Computed values

| Crystal | Case | Theory | Shortest iodine–tungsten distance, from the molecule to the surface [angstrom] | Shortest distance from the molecule's Hf to an inhibitor's O [angstrom] | h(Hf) of the precursor above the uppermost heavy atom of the unperturbed layer [angstrom] | net charge of the adsorbed molecule by Bader charge analysis [e] |
|---|---|---|---|---|---|---|
| bare W(110) surface | HfI4 adsorbed on a full inhibitor layer of butanal (bound by butanal → C4H7O* + ½ H2; 4.0 per nm²), less one molecule per cell,, 1.48 nm² supercell | r2SCAN+rVV10 | 2.83 | 2.05 | -0.5 | 0.14 |